First-principles data

According to r²SCAN, a (11-20)-oriented surface of TaMo3C2N2 (P-6m2, hexagonal) (d_slab = 5.8 Å) has a mean distance to the nearest neighbour of 2.036 Å, a distance between the film's outermost nuclei of 4.243 Å and a shortest distance between two atoms of 2.000 Å.
At the r2SCAN+rVV10 level, Na substituting for Ni in O1-NiO2 (P-3m1) (1 in 9) shows a net spin moment of the cell of 3 μB and a largest spin moment on one atom of 0.405 μB.
At the MS1 level, a (100)-oriented surface of AgIn2PSe2 (I-4m2, tetragonal) (d_slab = 4.2 Å) (remark: doubtful: it includes the strain energy of another functional's geometry) shows a surface energy of 0.35 J/m².
According to r²SCAN, CaPd2Au4 (I4/mmm, tetragonal) has a density of states within about 0.2 eV of the Fermi level of 0.326 states/eV per atom.